Calculated properties

r2SCAN predicts that BiAuO3 (space group #57) has a single-crystal elastic constant C44 of 48.0 GPa, a single-crystal elastic constant C55 of 30.4 GPa and a single-crystal elastic constant C66 of 35.7 GPa.